Calculated properties

A film, in (101) orientation, of germanium oxide (about 7 Å thick, with Se for the outermost O) was studied in LDA, where its E_vac − E_VBM equals 5.4 eV.

Within LDA, an atomically thin sheet of GeSb2STe3 (remark: doubtful) is found to have an E_vac − E_VBM of 5.1 eV.

A film, in (110) orientation, of indium(III) phosphide (about 13 Å thick, with Sb for the outermost P) was studied in PBEsol, where its E_vac − E_VBM equals 4.3 eV.

Within PBEsol, the (11-20) surface of MgCdSSe (P3m1) (6.3 Å film) is found to have an E_vac − E_VBM of 6.1 eV.

The (010) surface of In4AlGaAs6 (Cm) (12.6 Å film) was studied in r2SCAN, where its E_vac − E_VBM equals 5.1 eV.

A (11-20) film of AlBN2 (about 8 Å thick ({110} on the underlying cubic axes)) was studied in PBE, where its E_vac − E_VBM equals 5.0 eV.

The (001) surface of rutile hafnium dioxide (4.8 Å film) was studied in LDA, where its E_vac − E_VBM equals 5.1 eV.

The (110) surface of SnSiGe2 (I-42d) (6.3 Å film, hydrogen-capped) was studied in LDA, where its E_vac − E_VBM equals 4.5 eV.

The (110) surface of ZnSnSb2 (I-42d) (4.5 Å film) was studied in PBEsol, where its E_vac − E_VBM equals 4.8 eV.

The (100) surface of β-Ga2O3 (C2/m) (11.9 Å film) was studied in PBEsol, where its E_vac − E_VBM equals 7.1 eV.

The (001) surface of rock-salt CaSe (Fm-3m) (11.9 Å film) was studied in PBE, where its E_vac − E_VBM equals 4.8 eV.

The (11-20) surface of GaBSb2 (R3m) (8.1 Å film) was studied in PBE, where its E_vac − E_VBM equals 4.6 eV.

The (11-20) surface of Hg2ZnS2Se (P3m1) (8.3 Å film) was studied in PBE, where its E_vac − E_VBM equals 5.7 eV.

When the (110) surface of CdTe (F-43m) is measured, the ionisation energy is 5.79 eV (single crystal, (110) face, 1x1 surface). The (110) surface of zinc-blende cadmium(II) telluride (F-43m) (7.0 Å film) was studied in HSE06@PBE, where its E_vac − E_VBM equals 5.7 eV.

A sheet of Ga2TeSe (R3m) (1 layer) was studied in HSE06@PBE (remark: doubtful), where its E_vac − E_VBM equals 5.4 eV.

As measured, SnO2 (P42/mnm) has an ionisation energy of 8.6 eV. The (0001) surface of stannic oxide (P3221) (10.4 Å film) was studied in HSE06, where its E_vac − E_VBM equals 8.5 eV.